Calculations on Mo4S3Se5 (P3m1) (P3m1 order with 10% unlike pairs) with LDA (remark: doubtful: it includes the strain energy of another functional's geometry) yield an energy measured from that of the P3m1 ordering with an unlike-pair fraction of 15% of 1.641 meV atom⁻¹.